First-principles data

1. CpH adsorbed on Al/Ni-terminated NiAl(110) precovered with 6.4 Al(CH3) per nm², in-plane cell area 0.94 nm²: rev-vdW-DF2 (remark: this method missed its lab check on clean surfaces; it binds differently on the clean surface) change in adsorption energy relative to the clean surface (positive = weaker binding) 0.41 eV
2. CO2 adsorbed on Cu(111): optB88-vdW//rev-vdW-DF2 (remark: the same calculation in rev-vdW-DF2 missed its lab check) adsorption energy E_ads (negative = bound) -0.19 eV, formation energy w.r.t. H₂O(g) + CH₄(g) + H₂(g) 1.68 eV
3. second transition state in the aqueous cleavage of the Si-Si bond of SiH2(OH)-SiH2SiH3 (a cluster model of silicon) by HF2⁻, 3 further explicit waters, etchant at 1 mol/L, associative path; at this point: Si-Si breaks: B3LYP-D4/C-PCM length of the Si–Si bond to the leaving group 3.007 angstrom, imag. freq. (abs. value) 140 cm⁻¹
4. amorphous TiO₂ with 4.1×10¹⁴ OH/cm², reaction O-H* + Hf(NMe2)4 → O-Hf(NMe2)3* + HNMe2 (Hf(NMe2)4 = tetrakis(dimethylamido)hafnium) at a full inhibitor layer of acetylacetone (enol) (bound by Hacac + OH* → C5H7O2* + H2O; 2.0 per nm²), less one molecule per cell,, A = 1.46 nm² per cell: HSE06-D3(BJ)//r2SCAN+rVV10 (remark: not checked against measurements; one patch of a glass that a learned potential made) apparent activation energy relative to the separated reactants -1.33 eV, activation barrier from the adsorbed state 0.53 eV, shift of the transition-state energy by the inhibitor, inhibited less uninhibited surface, each at its best site 1.00 eV, E(adsorbed products) − E(separated reactants) -2.57 eV, energy of the separated products relative to the separated reactants -2.68 eV
5. gas-phase ion-pair formation e⁻ + CH2=CMeCOOMe → CH3OC(O)CCH2⁺ (rearranged) + CH3⁻ + e⁻, parent molecule: methyl methacrylate: B2GP-PLYP-D3(BJ)//ωB97X-D3(BJ) (remark: not checked against measurements) Eth (thermochemical, 0 K) 12.43 eV
6. organosilicate glass (SiCOH) with one methyl group to each Si (modelled as Si22C22O33H66), one CO2 molecule, at one cell's lowest site, centred 1.25 Å from the nearest atom of the undisturbed glass, closest contact O to H 2.53 Å, at rest: r2SCAN+rVV10 (remark: the glass is a bond-switching model) overall charge on the molecule by Bader partitioning -0.03 e, maximum intramolecular bond distance 1.169 angstrom, maximum displacement magnitude among the glass matrix atoms 3.16 angstrom, glass-network distortion energy ΔE_dist 0.08 eV
7. wurtzite-structure GaN with 33.3% of its cation sites occupied by Sb, σ = 0, single SQS configuration, Ga₃₂Sb₁₆N₄₈: DFT (PBEsol) (remark: not checked against measurements; functionals disagree widely) kt2 (electromechanical coupling) 2.1 %
8. one Sn atom on free-standing monolayer 1H-MoS₂ with O substituting both S atoms of one column, transition state for permeation through the layer: r2SCAN+rVV10 sheet distortion energy (E_dist) 7.44 eV
9. the gas-phase dissociation NbCl4(NCO)⁻ → NbCl3(NCO)⁻ + Cl: ωB97M-V//ωB97X-D3(BJ) (remark: not checked against measurements; far from the other functionals) 0 K dissociation energy 3.54 eV
10. IrAl (Pm-3m), Ir on Al's site: PBEsol + dilute-defect thermodynamics with r2SCAN vibrations (remark: not checked against measurements; pairs of vacancies form at almost no cost in this crystal) base-10 logarithm of the equilibrium number of defects per lattice site at 400 °C in the stoichiometric compound -16.9, log₁₀ of the thermal-equilibrium defect concentration per lattice site at 400 °C for an 0.2 at.% Al excess -18.2, log₁₀ of the thermal-equilibrium defect concentration per lattice site at 400 °C for an 0.2 at.% Ir excess -15.5
11. Mo_4 cluster on the clean Ti-terminated TiN(111) surface, before reaction with the surface: DFT (PBEsol) (remark: the same calculation in r2SCAN+rVV10 missed its lab check; includes a change of the slab's own moment; the slab's magnetism may be an artefact) energy of the heaped or upright form less the flat-lying form 1.34 eV
12. Si(100)-(2×1), with one OH and one H on each dimer, and every OH on the same side of the row, band of the rock of CH3 bonded to C (mixed with the skeletal bend at N bonded to two C and Hf; skeletal bend at Hf bonded to three N and O; the 3rd highest in wavenumber of 3 such; one mode per cell) at the reacting site after the step O-H* + Hf(NEtMe)4 → O-Hf(NEtMe)3* + HNEtMe, 1.2 nm² cell: r2SCAN+rVV10 (remark: the product may have lower forms) share of the assigned vibration in the band 25 %
13. amorphous Ga-Zn oxide (Ga:Zn = 2:1), nearest metal to an H on metal at an O vacancy holding one H (charge -1; with two electrons trapped on metals): r2SCAN ΔSCF (remark: not checked against measurements; a learned potential made the glass; most sites are probably less stable than at charge +1) site-to-site variation (1σ) in the Ga 2p core-level shift across the 4 sites where the atom in question is Ga 0.40 eV
14. orthorhombic HfWSi (Pnma), structure optimized with r2SCAN, axes chosen so that c > a > b: r2SCAN meta-GGA average carrier speed at the Fermi level 4.63 ×10⁵ m/s
15. the aqueous equilibrium [VOCl(H2O)4]⁺ ⇌ [VOCl(OH)(H2O)2] + H2O + H⁺: ωB97M-V/SMD//B3LYP-D4 with no outer waters and a literature proton hydration energy (remark: this method missed its lab check; the method's mean absolute error on like measurements is 4.1 log units) acidity constant pK_a at 25 °C -0.1, ΔG°_rxn(25 °C) -0.6 kJ/mol
16. hydrogenated amorphous silicon carbide (a-SiC:H, 42 at.% H, Si₄₀C₄₄H₆₀ cell), reaction Si-C + HF → Si-F + H-C of one molecule with one Si-C bond, at one 1.95 Å bond picked as typical, with the attacked Si bonded to 1 H and 3 C, and the leaving C to 4 Si at angles of 108°, 109° and 110° to the bond, in the product: r2SCAN+rVV10 (remark: the glass is a bond-switching model) internuclear distance r between the attacked silicon and the leaving carbon 3.41 angstrom, Si–F distance (attacked atom to the molecule's F) 1.62 angstrom, F(molecule)–H(transferred) distance 2.02 angstrom, separation between the departing carbon and the hydrogen being transferred 1.09 angstrom
17. bilayer of WSSe (S-W-Se from the bottom) in AbA CbC stacking, bottom-up stacking notation, uppercase anions: rev-vdW-DF2 (remark: not checked against measurements) valence-band maximum (VBM) vs. vacuum above the slab -4.615 eV, conduction band minimum relative to the top vacuum level -3.534 eV
18. α-SnO (P4/nmm), Cl on O's site: DD-RSH-CAM (remark: a further charge may be stable; this method missed its lab check) highest stable charge state 1 e, q_min (lowest stable charge state) 0.00 e
19. wurtzite-structure GaN containing 16.7 at.% magnesium and 16.7 at.% titanium relative to total cations, unstressed, one Ga₃₂Mg₈Ti₈N₄₈ SQS, uniform polarity inversion across the flat-layer hexagonal state: r2SCAN+rVV10 (remark: not checked against measurements) energy barrier to polarisation reversal, ΔEb 248.5 meV per formula unit, total energy change on polarization reversal with the dopant configuration frozen 1.2 meV per formula unit, ½ΔP on switching, c-axis component 127.3 μC/cm2
20. polar Pca2₁ Hf₀.₅Zr₀.₅O₂ containing Er on 6.25% of cation sites together with compensating O-site vacancies on 1.56% of O sites, stress-free, one Hf₁₅Zr₁₅Er₂O₆₃ SQS, monodomain, 1 = long axis, 3 = polarization direction with fluorite as the nonpolar reference: HSE06 hybrid DFT (remark: not checked against measurements) elastic stiffness constant C44 88 GPa, elastic stiffness constant C55 76 GPa, elastic stiffness constant C66 114 GPa
21. B3 AlAs, phosphorus incorporated on the aluminum sublattice, charge state +2, free-carrier scattering neglected: PBEsol (partly with r2SCAN force constants) + T-matrix and Boltzmann transport (remark: the same calculation in r2SCAN missed its lab check on dopants that give free carriers; the defect's scattering is probably a little low) defect density threshold for 10% suppression of κph at room temperature 1.6e+19 cm⁻³, defect density threshold for 50% suppression of κph at room temperature 2.5e+20 cm⁻³
22. 3-atom indium cluster on an unsupported MoS₂ monolayer with one out of 16 upper-layer S atoms missing, most stable of the structures adsorbed flat: r2SCAN+rVV10 (remark: the flat form isn't level) closest In···In contact within the cluster 3.05 angstrom, shortest adsorbate–S(surface) distance 2.84 angstrom, net Bader charge of the cluster 1.18 e, net Hirshfeld spin moment of the cluster 0.1 μB, adhesion energy of the cluster to the support, without cluster relaxation energy (positive = attractive) 4.15 eV
23. monoclinic ordered Hf₀.₅Zr₀.₅O₂ (Pc), hydrogen interstitial, polar orthorhombic phase, Hf and Zr in alternate (001) planes, charge 0, spin 1/2, about C1 symmetry, nucleus: H with 1 O at 1.01 Å, 2 Hf at 2.41 to 2.43 Å and 1 Zr at 2.56 Å, part of the defect, 2.56 Å from the atom with the most spin: PBEsol on HSE06 geometries (remark: this charge is never the stable one) ¹H Fermi contact coupling 28.9 MHz, ¹H anisotropic hyperfine constant b (A∥ = a + 2b) 14.7 MHz, net spin within the atom's Voronoi cell 0.185 electrons
24. low-cristobalite SiO₂(101) with 4.9 single silanol groups per square nanometre, reaction Hf-O-H* + SiH(NMe2)3 → Hf-O-SiH(NMe2)2* + HNMe2 (next cycle's ligand exchange; following O-H* + HfCl4 → O-HfCl3* + HCl and then O-HfCl3* + H2O → O-HfCl2(OH)* + HCl and then O-HfCl2(OH)* + H2O → O-HfCl(OH)2* + HCl and then O-HfCl(OH)2* + H2O → O-Hf(OH)3* + HCl; the grafted Hf is bonded to one O and one OH of the surface), A = 1.63 nm² per surface cell: r2SCAN+rVV10 (remark: this method missed its lab check on barriers) activation energy from the adsorbed state 0.53 eV, TS energy vs. separated reactants -0.61 eV, reverse activation barrier measured from the adsorbed final state 1.16 eV, ΔE‡_overall, largest rise from any state to a subsequent one, desorption step included 0.56 eV
25. the gas-phase dissociation FeOCl → FeCl + O: PBE0-D3(BJ)//ωB97X-D3(BJ) (remark: not checked against measurements; a ground state's spin is unsure) BDE at 0 K 4.44 eV
26. InP (F-43m), in shear on (111) along [-1-12], other stresses relaxed: r2SCAN meta-GGA strain perpendicular to the slip plane at a shear strain of 1.4% 0.0 %, strain perpendicular to the slip plane at a shear strain of 3.5% 0.0 %, strain perpendicular to the slip plane at a shear strain of 7% 0.1 %, strain perpendicular to the slip plane at a shear strain of 10.5% 0.2 %, strain perpendicular to the slip plane at a shear strain of 14% 0.4 %, strain perpendicular to the slip plane at a shear strain of 17.5% 0.7 %
27. Br_Nb in NbSi₂(101̄2) (Si-terminated, site depth 0.7 Å), off-site relaxation of Br: r2SCAN+rVV10 on rescaled rev-vdW-DF2 geometries (remark: the same calculation in rev-vdW-DF2 missed its lab check on pure metals; a host atom moved far off its site; reference state: a host atom moved far off its site) segregation energy relative to the equivalent site 4.1 Å below the surface (negative if this site is favored) -5.40 eV
28. clean Si(001)-(2×1) whose top two atomic layers are Ge, reaction BH3(g) → BH2* + H* (dissociative adsorption) at the two atoms of one dimer (bare Ge and bare Ge), A = 2.36 nm² per surface cell: HSE06-D3(BJ)//r2SCAN+rVV10 (remark: r2SCAN+rVV10 missed its lab check on barriers) activation energy from the adsorbed state 0.13 eV, TS energy vs. separated reactants -1.27 eV, activation energy of the reverse reaction 0.16 eV
29. Ga vacancy near the interface of Al2O3 on GaN(0001), d = 4.2 Å from interface 2 into GaN, (0001̄) N-face of GaN abutting Al₂O₃, NN: 4 N: HSE06 hybrid DFT (remark: one site in one model; this method missed its lab check) defect transition level above the valence band of GaN for charge 0 → -1, without lattice relaxation after the transition 1.94 eV, relaxation energy after the vertical transition from charge 0 to -1 0.51 eV, defect transition level above the valence band of GaN for charge -1 → 0, without lattice relaxation after the transition 0.89 eV, relaxation energy after the vertical transition from charge -1 to 0 0.54 eV, ΔQ between the relaxed geometries of charge states 0 and -1 2.7 amu^½ Å
30. amorphous Al₂O₃ with 7.2×10¹⁴ OH/cm², reaction O-H* + Ru(tmm)(CO)3 → O-Ru(CO)3(tmm·H)* (Ru(tmm)(CO)3 = tricarbonyl(trimethylenemethane)ruthenium) at a full inhibitor layer of butylphosphonic acid (bound by BuPO3H2 + OH* → PC4H10O3* + H2O; 5.4 per nm²), less one molecule per cell,, at a gas pressure of 10 Pa, in a 1.11 nm² simulation cell: transition-state theory on optB88-vdW//r2SCAN+rVV10 (remark: not checked against measurements; from a constrained structure, not a true saddle; one patch of a glass that a learned potential made; the reference layer relaxed to a lower form; the slab has a lower form; with estimated vibrations) base-10 logarithm of the unimolecular rate constant from the adsorbed state in s⁻¹ at 250 °C -61.1
31. the gas-phase dissociative electron attachment e⁻ + SnBr2 → SnBr⁻ + Br: B2GP-PLYP-D3(BJ)//ωB97X-D3(BJ) (remark: not checked against measurements) Eth (thermochemical, 0 K) 2.00 eV
32. the reaction Al(CH3)3(g) → 1/4 Al4C3(s) + 9/4 CH4(g): r2SCAN+rVV10//rev-vdW-DF2 (remark: this method missed its lab check, putting depositions too far uphill) reaction energy without zero-point or thermal corrections -1.71 eV, reaction Gibbs energy at 200 °C with all gaseous species at partial pressures of 1 bar -2.04 eV, reaction Gibbs energy at 300 °C with all gaseous species at partial pressures of 1 bar -2.11 eV, reaction Gibbs energy at 400 °C with all gaseous species at partial pressures of 1 bar -2.17 eV